Simulation summary

We ran LC-ωPBE-D3(BJ)/SMD//B3LYP-D4 on the splitting of the Si–N linkage of Si(NH2)F2-NHSiH3 (a molecular model of silicon nitride) by a pair of HF molecules in aqueous media (3 extra explicit H2O, [preassociated etchant] = 1 M, associative mechanism) (remark: this method missed its lab check; no saddle was found, so a constrained structure stands in for it) and found that its relative Gibbs energy of TS4 (Si-N bond breaking, 25 °C, separated reactants set to zero) is -59.0 kJ/mol.

When H2O attack on the Si–Si bond of the silicon model cluster SiF3–SiF3 in aqueous solution (3 additional explicit water molecules, pure water, associative mechanism) is calculated with LC-ωPBE-D3(BJ)/SMD//B3LYP-D4 (remark: this method missed its lab check; in ωB97M-V/SMD it lies below a neighboring minimum, so is no barrier from that side), the ΔG(isolated reactants → H-transfer TS4) at 25 °C is 11.4 kJ/mol.

When the splitting of the B–O bond of B(OH)2-OSi(OH)3 (a molecular model of borosilicate glass) on reaction with HF in water (1 further explicit water, etchant at 1 mol/L, associative path) is calculated with r²SCAN-D4/SMD//B3LYP-D4 (remark: this method missed its lab check; in ωB97M-V/SMD it lies below a neighboring minimum, so is no barrier from that side), the relative Gibbs energy of TS4 (B-O bond breaking, 25 °C, separated reactants set to zero) is 35.1 kJ/mol.

When the aqueous-phase attack of the HF2⁻ ion that cleaves the Si–N bond of SiF3-NHSiF3 (a cluster representing silicon nitride) (microsolvated by 3 extra waters, 1 mol/L etchant, associative route) is calculated with PBE0-D3(BJ)/SMD//B3LYP-D4 (remark: this method missed its lab check), the Gibbs free energy of the fourth transition state (2 H transfers) relative to the separated reactants at 25 °C is -8.8 kJ/mol, the ΔG (separated reactants → TS5, H transfer, T = 25 °C) is -34.8 kJ/mol, the Gibbs free energy at 25 °C of adduct intermediate Int5 referenced to the infinitely separated reactants is -39.4 kJ/mol, the Gibbs free energy of TS6 (Si-N bond cleavage) relative to the separated reactants at 25 °C is -31.7 kJ/mol and the product-complex free energy at 25 °C, referenced to the free reactants is -75.7 kJ/mol.

We ran ωB97M-V/SMD//B3LYP-D4 on the aqueous cleavage of the Si-N bond of Si(NH2)3-N(SiH3)2 (a cluster model of silicon nitride) by HF with H3PO4 (3 further explicit waters, etchant at 1 mol/L, its parts already together, associative path) (remark: this method missed its lab check) and found that its relative Gibbs energy of TS4 (Si-F bond breaking, 25 °C, separated reactants set to zero) is -41.5 kJ/mol, its ΔG of adduct intermediate IM4 with respect to the separate reactants at 25 °C is -45.2 kJ/mol, its Gibbs free energy at 25 °C of adduct intermediate Int5 referenced to the infinitely separated reactants is -64.2 kJ/mol, its G(Int6, adduct) − G(separated reactants) at 25 °C is -110.5 kJ/mol, its Gibbs free energy of TS7 relative to separated reactants (Si–O cleavage, 25 °C) is -41.2 kJ/mol and its relative Gibbs energy of adduct IM7 at 25 °C (separated reactants = 0) is -58.0 kJ/mol.

We ran ωB97M-V/SMD//B3LYP-D4 on the aqueous cleavage of the Ti-N bond of Ti(OOH)(OH)2-NHTi(OH)3 (a cluster model of titanium nitride in peroxide) by H2O2 (keeping its O-O bond) (microsolvated by 3 extra waters, 1 mol/L etchant, metal binds the entering ligand first) (remark: this method missed its lab check; the vibrations don't confirm a saddle; includes the metal's uptake of water; the metal may hold too few waters; forms with a further bridge, which can be much lower, were left out) and found that its relative Gibbs energy of TS4 (Ti-N bond breaking, 25 °C, separated reactants set to zero) is -9.8 kJ/mol.

We ran r²SCAN-D4/SMD//B3LYP-D4 on the aqueous cleavage of the Si-N bond of SiF3-NHCH3 (a cluster model of SiCN) by water (helped by H3PO4) (3 further explicit waters, etchant at 1 mol/L, associative path) (remark: this method missed its lab check) and found that its ΔG(separated reactants → TS4) at 25 °C (H transfer with Si–O bond breaking) is -19.7 kJ/mol, its ΔG of adduct intermediate IM4 with respect to the separate reactants at 25 °C is -57.7 kJ/mol, its relative free energy ΔG of the Si–N bond-breaking transition state TS5 at 25 °C (separated reactants taken as zero) is -13.7 kJ/mol and its product-complex free energy at 25 °C, referenced to the free reactants is -79.5 kJ/mol.

We ran LC-ωPBE-D3(BJ)/SMD//B3LYP-D4 on the Si-N cleavage reaction in the SiN_x wet etch by aqueous HF (model cluster SiF3-N(SiH3)2) (1 further explicit water, etchant at 1 mol/L, associative path) (remark: this method missed its lab check; no saddle was found, so a constrained structure stands in for it) and found that its relative Gibbs energy of TS4 (Si-N bond breaking, 25 °C, separated reactants set to zero) is 7.2 kJ/mol.

We ran LC-ωPBE-D3(BJ)/SMD//B3LYP-D4 on aqueous-phase scission of the niobium–oxygen bond in NbO(OH)2-ONbO(OH)2 (a molecular model for Nb2O5) by H2O2 (whose oxygen–oxygen bond stays intact) (microsolvated by 3 extra waters, 1 mol/L etchant, metal binds the entering ligand first) (remark: this method missed its lab check; no saddle was found, so a constrained structure stands in for it; includes the metal's uptake of water; the metal may hold too few waters; forms with a further bridge, which can be much lower, were left out) and found that its relative Gibbs energy of TS4 (Nb-O bond breaking, 25 °C, separated reactants set to zero) is -11.9 kJ/mol.

When the aqueous cleavage of the Si-Si bond of SiF3-Si(SiH3)2GeH3 (a cluster model of SiGe) by HF2⁻ (3 further explicit waters, etchant at 1 mol/L, associative path) is calculated with LC-ωPBE-D3(BJ)/SMD//B3LYP-D4 (remark: this method missed its lab check; in ωB97M-V/SMD it lies below a neighboring minimum, so is no barrier from that side), the ΔG(isolated reactants → H-transfer TS4) at 25 °C is 13.1 kJ/mol.

We ran r²SCAN-D4/SMD//B3LYP-D4 on the aqueous cleavage of the Si-O bond of Si(OSiH3)3-OH (a cluster model of SiO2) by NH3 (3 further explicit waters, etchant at 1 mol/L, associative path) (remark: this method missed its lab check) and found that its relative Gibbs energy of TS4 (Si-O bond breaking, 25 °C, separated reactants set to zero) is 100.1 kJ/mol and its product-complex free energy at 25 °C, referenced to the free reactants is 71.3 kJ/mol.

When the aqueous etch step in which HF breaks the Si-O bond of the Al-silicate cluster SiF3-OAl(OH)2(H2O) (microsolvated by 3 extra waters, 1 mol/L etchant, associative route) is calculated with r²SCAN-D4/SMD//B3LYP-D4 (remark: this method missed its lab check; in ωB97M-V/SMD it lies below a neighboring minimum, so is no barrier from that side; includes the metal's uptake of water; the metal may hold too few waters; forms with a further bridge, which can be much lower, were left out), the ΔG(isolated reactants → H-transfer TS4) at 25 °C is -34.9 kJ/mol.

When the reaction of HF with Si(OH)3–OSi(OH)3 (model compound for SiO2) that cleaves the Si–O linkage in aqueous solution (1 further explicit water, etchant at 1 mol/L, associative path) is calculated with ωB97M-V/C-PCM//B3LYP-D4 (remark: this method missed its lab check; in ωB97M-V/SMD it lies below a neighboring minimum, so is no barrier from that side), the relative Gibbs energy of TS4 (Si-O bond breaking, 25 °C, separated reactants set to zero) is 31.7 kJ/mol.